When AlAs (space group F-43m) doped with Si to 1.4×10²¹ cm⁻³ (6.25% substitution of Al) (periodic charge-neutral doping, pristine r2SCAN lattice constants, SOC not included) is calculated with LAK on r2SCAN geometries (remark: the same calculation in HSE06 missed its lab check), the optical effective mass (undoped host with as many electrons in rigid bands) is 0.461 m_e and the unscreened plasma energy (undoped host with as many electrons in rigid bands) is 2.02 eV. When Ge-substituted cubic BN (F-43m) ([Ge] = 1.3×10²¹ cm⁻³, 1.56% of B sites) (periodic charge-neutral doping, pristine r2SCAN lattice constants, SOC not included) is calculated with LAK on r2SCAN geometries (remark: the same calculation in HSE06 missed its lab check), the optical effective mass (undoped host with as many electrons in rigid bands) is 0.426 m_e and the unscreened plasma energy (undoped host with as many electrons in rigid bands) is 2.07 eV. We ran LAK on r2SCAN geometries on AlP (space group F-43m) doped with 3.8×10²⁰ cm⁻³ Ge occupying 1.56% of the Al sublattice (periodic charge-neutral doping, pristine r2SCAN lattice constants, SOC not included) (remark: the same calculation in HSE06 missed its lab check; dopant states pin the Fermi level, so the carrier count is an estimate) and found that its optical effective mass (undoped host with as many electrons in rigid bands) is 0.381 m_e and its unscreened plasma energy (undoped host with as many electrons in rigid bands) is 0.703 eV.